At the r2SCAN+rVV10 level, tetragonal RbGeBr<sub>3</sub> (P4/mbm) shows a bulk modulus B of 27 GPa.
According to DFT-r2SCAN, tetragonal Be<sub>2</sub>EuGe<sub>2</sub> (P4/nmm) has a bulk modulus B of 80 GPa.
At the r2SCAN+rVV10 level, rhombohedral P<sub>2</sub>O<sub>5</sub> (R-3m) shows a bulk modulus B of 88 GPa. In experiments on P2O5 (amorphous), the bulk modulus is 25.3 GPa.
According to r2SCAN+rVV10, Ba3Sn2O5(OH)4 (C2) has a bulk modulus B of 65 GPa.
According to DFT-PBE, cubic Al<sub>3</sub>Ni<sub>4</sub>Fe (Im-3m) has a bulk modulus B of 165 GPa.
At the DFT-r2SCAN level, tetragonal Nb<sub>2</sub>MgSi<sub>2</sub> (P4/mbm) (NM calculation) shows a bulk modulus B of 152 GPa.
According to DFT-r2SCAN, tetragonal Al<sub>4</sub>NiY<sub>2</sub>Si<sub>2</sub> (I4/mmm) has a bulk modulus B of 101 GPa.
According to DFT-r2SCAN, rhombohedral Al<sub>2</sub>Gd<sub>3</sub>C<sub>2</sub>N<sub>2</sub> (R-3m) has a bulk modulus B of 157 GPa.
At the DFT-r2SCAN level, Ce3PaSc2 (I41/amd) shows a bulk modulus B of 44 GPa.
At the r2SCAN+rVV10 level, orthorhombic AuCuTl<sub>2</sub>Te<sub>2</sub> (Pmn2<sub>1</sub>) shows a bulk modulus B of 51 GPa.
According to DFT-PBE, orthorhombic AuNa<sub>2</sub>RbO<sub>2</sub> (Pnnm) has a bulk modulus B of 31 GPa.
At the DFT-PBE level, Cr2C (Pnnm) shows a bulk modulus B of 278 GPa.